Calculated properties

* hexagonal CdHgO₂ (space group P6₃/mmc, #194): r2SCAN mass per unit volume 8.721 g cm⁻³, unit-cell edge length a 3.490 Å, lattice parameter c 12.46 Å, average nearest-neighbor distance at the 6-coordinate Cd site 2.315 Å
* monoclinic Fr₂CuAgS₃O (space group Cm, #8): HSE06 mass per unit volume 4.340 g cm⁻³, average distance from each atom to its closest neighbor 2.339 Å, unit-cell edge length a 13.87 Å, unit cell dimension b 6.143 Å, lattice parameter c 6.572 Å, β (conventional cell) 94.20 degrees
* corundum Ir₂O₃: r2SCAN mass per unit volume 13.06 g cm⁻³, average distance from each atom to its closest neighbor 2.061 Å, unit-cell edge length a 5.233 Å, lattice parameter c 13.91 Å, average nearest-neighbor distance at the 6-coordinate Ir site 2.077 Å
* rhombohedral RbHg₄P₂Bi (space group R3̄m, #166): r2SCAN mass per unit volume 8.331 g cm⁻³, average distance from each atom to its closest neighbor 2.766 Å, unit-cell edge length a 4.427 Å, lattice parameter c 40.83 Å, average first-shell bond length around the Hg site 2.577 Å
* WGaS4 (space group C2/m): r2SCAN mass per unit volume 5.476 g cm⁻³, average distance from each atom to its closest neighbor 2.332 Å, unit-cell edge length a 11.17 Å, unit cell dimension b 6.810 Å, lattice parameter c 6.142 Å, β (conventional cell) 97.73 degrees
* cubic CaYIr₄ (space group F4̄3m, #216), (001)-plane biaxial strain: +1%: PBEsol mass per unit volume 14.08 g cm⁻³, average distance from each atom to its closest neighbor 2.790 Å, shortest Ca–X distance (X in the first shell) 3.080 Å, distance from Ca to its farthest first-shell neighbor 3.252 Å, strain perpendicular to the (001) plane -1.101 %
* rhombohedral TiZn₃Ga₃ (space group R3̄m, #166): r2SCAN mass per unit volume 6.530 g cm⁻³, average distance from each atom to its closest neighbor 2.681 Å, unit-cell edge length a 5.362 Å, lattice parameter c 13.89 Å, average nearest-neighbor distance at the 12-coordinate Ti site 2.733 Å
* CoGe2 (space group I4/mcm): r2SCAN mass per unit volume 8.267 g cm⁻³, average distance from each atom to its closest neighbor 2.489 Å, unit-cell edge length a 5.711 Å, lattice parameter c 5.030 Å, average nearest-neighbor distance at the 15-coordinate Ge site 2.861 Å [lab value: CoGe2 (face-centered orthorhombic): density = 7.5 g/cm³]
* CaPtAs2O8 (space group C2/m): r2SCAN mass per unit volume 5.473 g cm⁻³, unit-cell edge length a 8.006 Å, unit cell dimension b 5.459 Å, lattice parameter c 7.126 Å, β (conventional cell) 91.73 degrees, average nearest-neighbor distance at the 6-coordinate Ca site 2.413 Å
* orthorhombic Al₂GaBAs₄ (space group Pmm2, #25): HSE06 mass per unit volume 4.423 g cm⁻³, average distance from each atom to its closest neighbor 2.277 Å, unit-cell edge length a 3.829 Å, unit cell dimension b 7.715 Å, lattice parameter c 5.519 Å, average distance between Al and its 4 nearest neighbours 2.431 Å
* orthorhombic Mg₃Zn₂Cu (space group Cmmm, #65): r2SCAN mass per unit volume 4.471 g cm⁻³, average distance from each atom to its closest neighbor 2.750 Å, unit-cell edge length a 4.510 Å, unit cell dimension b 13.49 Å, lattice parameter c 3.262 Å, average nearest-neighbor distance at the 14-coordinate Zn site 2.971 Å
* hexagonal Y₃ZnNiCuAl₃ (space group P6̄, #174): r2SCAN mass per unit volume 5.161 g cm⁻³, average distance from each atom to its closest neighbor 2.713 Å, unit-cell edge length a 6.984 Å, lattice parameter c 4.078 Å, average nearest-neighbor distance at the 9-coordinate Zn site 2.901 Å
* trigonal CaScNi₂As₂ (space group P3̄m1, #164): r2SCAN mass per unit volume 5.550 g cm⁻³, average distance from each atom to its closest neighbor 2.518 Å, unit-cell edge length a 3.969 Å, lattice parameter c 7.723 Å, average nearest-neighbor distance at the 12-coordinate Sc site 2.879 Å
* c-BAs, +1.6% strain applied along the [110] axis: r2SCAN mass per unit volume 5.131 g cm⁻³, average distance from each atom to its closest neighbor 2.073 Å, shortest As–X distance (X in the first shell) 2.073 Å, distance from As to its farthest first-shell neighbor 2.089 Å, average lateral strain -0.198 % [lab value: unstrained BAs (zincblende, F-43m): density = 5.22 g/cm³ (300 K)]
* SrCaCd2Sn2 (space group P3m1): PBEsol mass per unit volume 6.098 g cm⁻³, average distance from each atom to its closest neighbor 3.008 Å, unit-cell edge length a 4.875 Å, lattice parameter c 7.806 Å, average first-shell bond length around the Cd site 3.002 Å
* Ba2SrZn3O6 (space group C2): r2SCAN mass per unit volume 5.587 g cm⁻³, average distance from each atom to its closest neighbor 2.086 Å, unit-cell edge length a 10.06 Å, unit cell dimension b 5.838 Å, lattice parameter c 6.625 Å, β (conventional cell) 91.38 degrees
* SiSbH (space group R3m): r2SCAN+D3(BJ) mass per unit volume 3.639 g cm⁻³, average distance from each atom to its closest neighbor 1.853 Å, unit-cell edge length a 3.998 Å, average nearest-neighbor distance at the 3-coordinate Sb site 2.587 Å
* trigonal In₂Al₄P₅As (space group P3m1, #156): r2SCAN mass per unit volume 3.474 g cm⁻³, average distance from each atom to its closest neighbor 2.409 Å, unit-cell edge length a 3.995 Å, lattice parameter c 19.62 Å, average nearest-neighbor distance at the 4-coordinate As site 2.495 Å
* rhombohedral MgHf₂C (space group R3m, #160): r2SCAN mass per unit volume 8.953 g cm⁻³, average distance from each atom to its closest neighbor 2.511 Å, unit-cell edge length a 3.278 Å, lattice parameter c 23.52 Å, smallest separation between any magnesium atom and another atom 3.278 Å
* Bi3Sb2Se (space group P-3m1): r2SCAN mass per unit volume 8.516 g cm⁻³, average distance from each atom to its closest neighbor 3.125 Å, unit-cell edge length a 4.460 Å, lattice parameter c 10.74 Å, average nearest-neighbor distance at the 6-coordinate Se site 3.113 Å
* Na2PbCl6 (space group P-3m1): HSE06 mass per unit volume 2.477 g cm⁻³, average distance from each atom to its closest neighbor 2.581 Å, unit-cell edge length a 7.277 Å, average nearest-neighbor distance at the 12-coordinate Na site 3.643 Å
* Mg2TeSe (space group P4/nmm), 2 + 2 superlattice: r2SCAN mass per unit volume 4.510 g cm⁻³, average distance from each atom to its closest neighbor 2.720 Å, unit-cell edge length a 4.057 Å, lattice parameter c 11.42 Å, average distance between Se and its 6 nearest neighbours 2.805 Å, average distance between Te and its 6 nearest neighbours 2.926 Å
* tetragonal Sc₄HfTaCo₆ (space group I4/mmm, #139): r2SCAN mass per unit volume 8.000 g cm⁻³, average distance from each atom to its closest neighbor 2.676 Å, unit-cell edge length a 4.424 Å, lattice parameter c 18.94 Å, average nearest-neighbor distance at the 8-coordinate Ta site 2.645 Å
* trigonal Bi₂Se₃ (space group P3̄m1, #164): r2SCAN+D3(BJ) mass per unit volume 7.365 g cm⁻³, average distance from each atom to its closest neighbor 2.893 Å, unit-cell edge length a 4.136 Å, lattice parameter c 9.968 Å, average nearest-neighbor distance at the 6-coordinate Bi site 2.961 Å [lab value: Bi2Se3 (R-3m): density = 7.51 g/cm³ (298 K)]